| Compound | Space group | Functional | n-type doping limit (E_CBM − EF) [eV] | p-type doping limit above the VBM [eV] | min(n-type doping limit below CBM, p-type doping limit above VBM) [eV] |
|---|---|---|---|---|---|
| Cd2Sn2AsP3 | C2 | the study of doping limits (r2SCAN+rVV10, against HSE06's band edges) | -0.39 | 0.09 | -0.39 |